Simulation summary

Compound, Symmetry, Case, Method, Remark, Result
InGaSeTe, P4/mbm, -, PBE, -, density 5.607 g cm⁻³; average nearest-neighbor distance 2.701 Å; lattice parameter along the a axis 8.367 Å; length of lattice vector c 6.617 Å
Al3BAs4, P-43m, -, PBE, -, density 3.877 g cm⁻³; average nearest-neighbor distance 2.285 Å; lattice parameter along the a axis 5.514 Å; d_avg (As site to first-shell neighbours) 2.176 Å
AlBNAs, "R3m, no. 160", "biaxial ε_∥ = -2.25%, (0001) plane", RPBE, -, "strain energy per atom 15.88 meV per atom; average in-plane normal stress (+ tensile, − compressive) -9.084 GPa"
Mo-Cu compound MoCu₃, "P6̄m2, no. 187", -, PET-OMat-S (machine-learned potential), -, volume 13 A^3/atom
Bi₂YAlO₆ (bismuth yttrium aluminum oxide), "P4/mmm, no. 123", -, PBE, -, density 7.666 g cm⁻³; average nearest-neighbor distance 2.121 Å; lattice parameter along the a axis 4.148 Å; length of lattice vector c 7.929 Å; mean distance d_avg of the 6 nearest atoms from the Y site 2.115 Å
Y-Nb-Pt compound YNbPt₂, "Amm2, no. 38", -, PBEsol, -, density of states within about 0.2 eV of the Fermi energy 0.692 states/eV per atom; ⟨v_F⟩ 3.076 10⁵ m/s
ordered Ba₀.₅Ca₀.₅NbO₃, "Fm3̄m, no. 225", -, MACE-MPA-0 (machine-learned potential), -, minimum optical phonon frequency ω_min at the Γ point (imaginary modes negative) -151.8 1/cm
ordered MgGe₀.₅Si₀.₅O₃, "R3, no. 146", "biaxial ε_∥ = -0.5%, (0001) plane", PBE, -, calculated direct band gap 4.896 eV
ordered Sn₀.₅Ge₀.₅S, -, "two-dimensional structure, -0.75% in-plane uniaxial strain perpendicular to the shortest lattice vector", LDA, -, VBM depth below vacuum 5.1 eV
Pb₂TiSnO₆ (lead titanium tin oxide), "P4/mmm, no. 123", 15 GPa, PBEsol, -, hole effective mass (harmonic mean over directions) 0.429 m₀
ZrSiSe₄, "P4̄m2, no. 115", 1 GPa, PBE, -, calculated energy gap 0.0 eV
Na₄BaCS, "P6̄m2, no. 187", in the Na₄SrCS lattice, PBEsol, -, density of states within about 0.2 eV of the Fermi energy 0.456 states/eV per atom
WMoRu2Co4, Amm2, +2% biaxial strain in the (001) plane, PBEsol, -, lattice parameter along the a axis 4.221 Å; b-axis length 5.285 Å; length of lattice vector c 8.858 Å; density 12.06 g cm⁻³; average nearest-neighbor distance 2.514 Å; shortest center-to-vertex distance in the Co coordination polyhedron 2.502 Å
Co-Cu-Al compound CoCuAl₂, "P4/mmm, no. 123", -, LDA, -, volume 12 A^3/atom
Co9S8, Fm-3m, +2% biaxial strain in the (001) plane, r²SCAN, -, "density of states within about 0.4 eV of the Fermi energy 0.449 states/eV per atom; strain energy per atom 8.277 meV per atom; average in-plane normal stress (+ tensile, − compressive) 4.876 GPa"
ordered CsAlBr₁.₅Cl₁.₅, "Fmm2, no. 42", in the Cs₂Tl₂Br₃Cl₃ lattice, LDA, "doubtful: a control may not isolate what it is meant to, or may not be quite as described", conduction-band effective mass 0.46 m₀
ordered Ga₀.₆₂₅In₀.₃₇₅N, "P3m1, no. 156", -, PBE, -, volume 13 A^3/atom
CuSn₃O₄ (copper tin oxide), "Fmm2, no. 42", -, PBE+D3(BJ), -, lattice parameter along the a axis 7.622 Å; b-axis length 7.670 Å; length of lattice vector c 9.310 Å; density 5.903 g cm⁻³; average nearest-neighbor distance 2.061 Å; shortest center-to-vertex distance in the Cu coordination polyhedron 1.952 Å
In2PAs, R3m, -, PBE+D3(BJ), -, E_form -0.2 eV/atom
In₅AlP₆ (indium aluminum phosphide), "Cm, no. 8", -, r²SCAN, -, volume 25 A^3/atom
TaSiC₂, "P3m1, no. 156", -, PBE, -, volume 12 A^3/atom
defect chalcopyrite ZnGa₂S₄, "I4̄, no. 82", "ε_[100] = +0.5%, uniaxial", r²SCAN, -, conduction-band effective mass 0.25 m₀
CuGaO₂ (copper gallium oxide), "Cmc2₁, no. 36", "biaxial ε_∥ = +1.5%, (001) plane", rev-vdW-DF2, -, "density of states within about 0.2 eV of the Fermi energy 0.362 states/eV per atom; strain energy per atom 1.979 meV per atom; average in-plane normal stress (+ tensile, − compressive) 2.007 GPa"
ZrPt2NiSi4, Pm, "+2.4% uniaxial strain along [001], other dimensions held", PBEsol, -, "density of states within about 0.2 eV of the Fermi energy 0.552 states/eV per atom; strain energy per atom 5.251 meV per atom; σ (uniaxial, tension positive) 4.469 GPa"